GGA-PBEsol run on V2MoFe (Fm-3m), on the lattice of V2CrFe (remark: doubtful) finished: mean Fermi velocity = 2.806 10⁵ m/s